Simulation summary

Crystal	Symmetry	Case	Method	Result
Co2CuFeGe8La4	Cm, No. 8	-	LDA	density of states within about 0.4 eV of the Fermi energy 0.594 states/eV per atom
ZnAu2Ga	P63/mmc	at 7.5 GPa	vdW-DF3-opt2	average volume per atom 16.6 Å³ per atom